Calculated properties

Formula & Space group & Case & Functional & Remark & Result \\
\hline
bond scission of adsorbed CH$_{3}$CH$_{2}$CHC that gives CH$_{3}$CHCHC* and H* on iridium (111) & - & - & rev-vdW-DF2 & this method missed its lab check & activation barrier from the adsorbed reactant 0.76 eV \\
reaction TiBr4* + Si* → TiBr3* + SiBr* on Si-terminated C49-TiSi2(021) (axes a < c < b) & - & - & harmonic transition-state theory on rev-vdW-DF2 & this method missed its lab check on barriers; the path may rise further; only an estimate, as no saddle converged & log10 of the forward rate constant in s⁻¹ (200 °C, per site at unit coverages) 10.3; log10 of the forward rate constant in s⁻¹ (300 °C, per site at unit coverages) 10.6; log10 of the forward rate constant in s⁻¹ (400 °C, per site at unit coverages) 10.8 \\
amorphous indium zinc oxide with an atomic In:Zn ratio of 1:3 & - & O atom (bonded to 4 Zn; 3.45 Å from the defect) at an O vacancy holding one H (charge +1; as H on metal; the missing O was bonded to 4 Zn; nearest metals Zn at 1.7 Å, Zn at 2.0 Å, Zn at 2.4 Å, Zn at 2.6 Å and Zn at 3.4 Å) & HSE06 on r2SCAN geometries & such values missed their lab check; a learned potential made the glass; includes a lasting rearrangement of the glass & quadrupole coupling C_Q of ¹⁷O -2.10 MHz \\
gaseous Ti(SH)3 & - & name: tris(sulfanyl)titanium & ωB97M-V//ωB97X-D3(BJ) & not checked against measurements & vertical electron affinity 1.47 eV; adiabatic electron affinity 1.96 eV; anion vertical detachment energy 2.29 eV \\
gallium nitride (GaN) & #186 & H interstitial at the (a+c)-type threading dislocation of mixed character, b = 1/3⟨11-23⟩, line direction [0001], slip plane (1$\bar{1}$00), lowest-energy core found, one defect every 10.4 Å along the line & dielectric-dependent r2SCAN hybrid on r2SCAN geometries & the same calculation in r2SCAN missed its lab check in Si; may not be converged with the cell's size & binding energy to the dislocation (positive if they attract, charge +1) 2.51 eV \\
amorphous oxide with a metal composition of In:Ga:Zn = 4:1:1 & - & In atom (bonded to 5 O; 3.06 Å from the defect) at an O vacancy holding two H (charge +2; as one H on metal and a hydroxyl; the missing O was bonded to 3 In and 1 Ga; nearest metals In at 2.2 Å, In at 2.2 Å, In at 2.3 Å, Ga at 2.4 Å and In at 3.1 Å) & LAK on r2SCAN geometries & such values missed their lab check, which had only other elements; a learned potential made the glass & quadrupole coupling C_Q of ¹¹⁵In 156 MHz \\
reaction Ge(SiCl$_{3}$)Cl$_{3}$(g) → Ge(SiCl$_{3}$)Cl$_{2}$(g) + Cl(g) & - & - & ωB97M-V//ωB97X-D3(BJ) & not checked against measurements & bond dissociation energy at 0 K 3.82 eV \\
bare Ru(0001) surface & - & reaction RuCpEt(CO)2 → Ru(C5H5)Et(CO)* + CO* (RuCpEt(CO)2 = dicarbonyl(cyclopentadienyl)(ethyl)ruthenium) at a full inhibitor layer of bis(dimethylamino)dimethylsilane (bound by SiMe2(NMe2)2 → SiC6H17N2* + ½ H2; 1.9 per nm²), less one molecule per cell,, 1.57 nm² surface unit cell & rev-vdW-DF2//r2SCAN+rVV10 & not checked against measurements; an unconfirmed saddle & transition-state energy (relative to the separated reactants) -1.99 eV; activation barrier (from the adsorbed state) 0.03 eV; shift of the transition-state energy by the inhibitor (inhibited less uninhibited surface, each at its best site) 0.66 eV \\
amorphous In-Zn oxide (In:Zn = 1:2) & - & Zn atom (bonded to 4 O; 3.54 Å from the defect) at interstitial H (charge -1; as H on metal; nearest metals Zn at 1.6 Å, Zn at 1.8 Å, Zn at 2.3 Å, Zn at 3.1 Å and In at 3.3 Å) & HSE06 on r2SCAN geometries & such values missed their lab check; a learned potential made the glass; usually not the lowest form at this charge; includes a lasting rearrangement of the glass & quadrupole coupling C_Q of ⁶⁷Zn 25.1 MHz \\
bare TiN(100) surface & - & tricarbonyl(trimethylenemethane)ruthenium adsorbed on a full inhibitor layer of acetic acid (bound by AcOH → C2H3O2* + ½ H2; 5.6 per nm²), 1.78 nm² surface unit cell & r2SCAN+rVV10 & - & shortest distance from the molecule's H to an inhibitor's H 2.25 Å; height of the precursor's Ru above the undisturbed layer's top heavy atom 3.0 Å; net Bader charge of the adsorbed molecule 0.00 e \\
a single Rh adatom on two layers of pseudomorphic Cu on Rh(111) & - & - & transition-state theory on RPBE & not checked against measurements; the program warned about an electronic state; the added element's arrangement is assumed; the prefactor is assumed, and may be tenfold off & rate per path of exchange with a surface atom (25 °C) 39000 s⁻¹; rate per path of exchange with a surface atom (100 °C) 2.2e+06 s⁻¹; rate per path of exchange with a surface atom (250 °C) 2.3e+08 s⁻¹; rate per path of exchange with a surface atom (400 °C) 3.3e+09 s⁻¹ \\
baddeleyite (zirconia) & - & silicon-for-oxygen substitution (Si$_{O}$), 4e site, 3 Zr + 1 O neighbors, mean distance 2.21 Å & r²SCAN & - & distance from the Si atom to its nearest neighbour, O (charge +6) 1.62 Å; displacement of the Si atom from the lattice site (charge +6) 2.53 Å; distance from the Si atom to its nearest neighbour, O (charge +4) 1.67 Å; displacement of the Si atom from the lattice site (charge +4) 1.38 Å; distance from the Si atom to its nearest neighbour, O (charge +2) 1.72 Å; displacement of the Si atom from the lattice site (charge +2) 1.37 Å \\
bare Mo(110) surface & - & bis(tert-butylimido)bis(dimethylamido)molybdenum adsorbed on a full inhibitor layer of acetic acid (bound by AcOH → C2H3O* + O* + ½ H2; 3.9 per nm²), less one molecule per cell,, 1.54 nm² surface unit cell & rev-vdW-DF2//r2SCAN+rVV10 & not checked against measurements & molecular adsorption energy (negative if bound) -1.06 eV \\
amorphous oxide with a metal composition of In:Ga:Zn = 3:1:2 & - & Ga atom (bonded to 4 O; 3.35 Å from the defect) at an O vacancy holding one H (charge +1; as H on metal; the missing O was bonded to 4 In; nearest metals In at 2.1 Å, In at 2.3 Å, In at 2.3 Å, In at 2.5 Å and Ga at 3.5 Å) & r²SCAN & such values missed their lab check; a learned potential made the glass & quadrupole coupling C_Q of ⁷¹Ga 18.5 MHz; field-gradient asymmetry η 0.52 \\
amorphous indium gallium oxide with an atomic In:Ga ratio of 1:1 & - & O atom (of those within 4 Å) whose 1s level changes most at an O vacancy (charge +2) & r2SCAN ΔSCF & not checked against measurements; a learned potential made the glass; some sites include a lasting rearrangement of the glass & scatter (1σ) of the core-level O 1s binding-energy shift (over 16 sites) 0.57 eV \\
fragmentation pathway [C$_{2}$H$_{5}$]⁺ → C$_{2}$H$_{4}$ + [H]⁺ (gas phase) & - & parent molecule: ethyl radical & ωB97M-V//ωB97X-D3(BJ) & not checked against measurements & dissociation energy at 0 K 6.99 eV \\
reduced-density amorphous SiO$_{2}$ & - & one CH4 molecule, energetically preferred site in one glass model, centered 3.45 Å from the nearest atom of the unperturbed network, closest approach H–O at 2.93 Å & rev-vdW-DF2 on r2SCAN+rVV10 geometries & not checked against measurements; the glass is a bond-switching model & solution energy (from the free gas, negative if bound) -0.33 eV \\
gas-phase reaction CH3C(CH3)C(CH3)CH3 → CH3C(CH2)C(CH3)CH3 + H & - & - & RPBE//PBE0-D3(BJ) & not checked against measurements & reaction enthalpy at 298 K 328.1 kJ/mol \\
hydroxylated α-Al2O3(0001), with 15.3 bridging OH per nm² & - & C atom (in C3H8AlO2; bonded to H, O and 2 C) of the adsorbed product of the step O-AlMe(OiPr)* + H2O → O-Al(OH)(OiPr)* + CH4 (earlier: AlMe2(OiPr) monomer binds at O-H and loses Me as CH4), coverage 0.73 per nm² & PBEsol ΔSCF on r2SCAN+rVV10 geometries & its lab check passed, but had no case like this; the product may have lower forms & core-level C 1s binding energy (from the vacuum level of the adsorbate-free surface, calibrated to one measured line) 290.55 eV \\
Ti-substituted RuAl(100) (Al-terminated, one Al → Ti, site depth 2.8 Å) & - & - & r2SCAN+rVV10 on rescaled rev-vdW-DF2 geometries & the same calculation in rev-vdW-DF2 missed its lab check on pure metals & substitution energy (Ti taken from solid Ti, Al returned to solid Al) -0.58 eV; segregation energy (from the like site 5.8 Å deep, negative if this site is favored) 0.13 eV \\
Ce-doped Pbcn Hf$_{0.5}$Zr$_{0.5}$O$_{2}$ (6.25 cat.% Ce) & - & Hf$_{15}$Zr$_{15}$Ce$_{2}$O$_{64}$ SQS supercell, one configuration, matched to the polar phase's (111) plane at +2% biaxial strain, own lowest-energy orientation & r2SCAN+rVV10 & - & effective coordination number of O 2.9; mean bond length of O 2.110 Å \\
gas-phase dissociation CrO2HEt⁺ (rearranged) → Cr(O)HEt⁺ (rearranged) + O & - & - & ωB97M-V//ωB97X-D3(BJ) & not checked against measurements; unsure, as CCSD(T) disagrees; the double hybrid and the other functionals disagree & dissociation energy at 0 K 4.28 eV \\
additional C atom in a-W$_{2}$N & - & in one simulation cell, at the highest saddle point of the most favorable long-range diffusion path, 1.92, 1.99 and 2.01 Å from neighboring W atoms, excluding zero-point energy & r²SCAN & not checked against measurements; the glass itself settled at a site, which makes this unsure; for H in metallic glasses such barriers are mostly above the measured ones; a learned potential made the glass & activation energy of diffusion 2.53 eV \\
bare MgO(100) surface & - & surface O atom (bonded to 4 Mg, and to Hf of the adsorbate; 0.4 Å above the adsorbate-free surface's top heavy atom) beside intact adsorbed Hf(NMe2)4, coverage 0.71 × 10¹⁴ cm⁻² & r2SCAN+rVV10 & - & shortest bond length O-Mg 2.16 Å; longest bond length O-Mg 2.24 Å; bond length O-Hf (to the adsorbate) 2.23 Å \\
monoclinic hafnium oxide & #14 & complex formed by a hydrogen interstitial defect and an oxygen monovacancy (H$_{i}$–V$_{O}$), charge -2, spin 1/2, on the O site with 4 Hf at a mean 2.20 Å, about C1 symmetry, nucleus: Hf with 6 O at 2.09 to 2.27 Å, with the most spin & PBEsol on HSE06 geometries & hardly checked against measurements for such a metal; the orbital term is left out, and may be large; the isotropic part lacks core polarization & isotropic ¹⁷⁷Hf hyperfine coupling a -9.98 MHz; axial ¹⁷⁷Hf hyperfine coupling b (A∥ = a + 2b) -5.17 MHz \\
Al on Hf's site in a stack of monoclinic HfO2(010) between W(110) electrodes with 5.6 more O per nm² & - & 3.0 Å from the electrode's outer plane at interface 1, in the monoclinic HfO2, at a site bonded to 6 O, 9.4×10¹³ per cm² & GGA-PBEsol & one site in one model; another form of the defect shifts it differently; only its sign was checked against measurements & shift of the electron barrier (positive if the effective work function rises) 0.07 eV \\
Ca-Hf co-doped wurtzite GaN with 16.7% Ca and 16.7% Hf on the cation sites & - & fully relaxed, single Ga$_{32}$Ca$_{8}$Hf$_{8}$N$_{48}$ SQS, single domain & r2SCAN+rVV10 & this method missed its lab check & piezoelectric constant d33 11.5 pm/V; piezoelectric constant d31 -5.0 pm/V; piezoelectric constant d15 -4.5 pm/V; piezoelectric constant d33,f of a clamped film (along c) 6.39 pm/V \\
amorphous oxide with a metal composition of In:Ga:Zn = 1:3:2 & - & Ga atom (with a share of the trapped electrons; neighbours O at 1.92, 1.93 and 1.99 Å; nearest metal Zn at 2.52 Å; 1.44 Å from the defect) at an O vacancy (charge 0; the missing O was bonded to 1 In, 1 Ga and 1 Zn; nearest metals Ga at 1.4 Å, Zn at 1.6 Å, In at 2.4 Å, Ga at 3.1 Å and In at 3.4 Å) & r2SCAN ΔSCF & not checked against measurements; a learned potential made the glass & core-level Ga 2p binding-energy shift (relative to its element's mean in the defect-free film) -0.19 eV \\
bare W(110) surface & - & inhibitor layer of pyridine (bound by pyridine → C5H4N* + ½ H2), 1.48 nm² surface unit cell & RPBE//r2SCAN+rVV10 & r2SCAN+rVV10 missed its lab check on layers' densities and losses & reaction energy per added molecule (from 0 to 0.7 per nm²) -0.77 eV; reaction energy per added molecule (from 0.7 to 1.3 per nm²) -0.63 eV; reaction energy per added molecule (from 1.3 to 2 per nm²) -0.53 eV; reaction energy per added molecule (from 2 to 2.7 per nm²) -0.51 eV; reaction energy per added molecule (from 2.7 to 3.4 per nm²) 0.36 eV; reaction energy per added molecule (from 3.4 to 4 per nm²) 0.60 eV \\
a Si dangling bond (backed by three Si) near the interface of Al2O3 on Si(001) & - & 0.9 Å into the Si from interface 1, the upper (001) face of Si against Al2O3, total charge +1, reaction: Si-H + H on an anion → bare Si + H2 & HISS & one path at one site in one model; a doubtful saddle; no saddle lies above both ends; the same calculation in HSE06 missed its lab check & forward barrier 2.19 eV \\
reaction [In(C$_{3}$H$_{3}$O$_{4}$)(H$_{2}$O)$_{5}$]²⁺ ⇌ [In(C$_{3}$H$_{2}$O$_{4}$)(H$_{2}$O)$_{4}$]⁺ + H$_{2}$O + H⁺ in aqueous solution & - & ligand, in any protonation state: malonate & r2SCAN-D4/SMD//B3LYP-D4 with no outer waters and a literature proton hydration energy & the same calculation in ωB97M-V/SMD missed its lab check; the method's mean absolute error on like measurements is 4.0 log units & pKa at 25 °C -0.5 \\
elementary step Si$_{2}$Cl$_{6}$_ad → 2 SiCl$_{3}$_ad on Si-terminated TaSi$_{2}$(10$\bar{1}$2) & - & - & harmonic transition-state theory on optB88-vdW//rev-vdW-DF2 & the same calculation in rev-vdW-DF2 missed its lab check on barriers; a lower path, on which other bonds change too, may exist; DFT didn't follow the whole path & log10 of the forward rate constant in s⁻¹ (200 °C) 5.7; log10 of the forward rate constant in s⁻¹ (300 °C) 6.9; log10 of the forward rate constant in s⁻¹ (400 °C) 7.8; log10 of the backward rate constant in s⁻¹ (300 °C, per site at unit coverages) -3.8; log10 of the reaction probability per collision from the gas (300 °C) -4.7 \\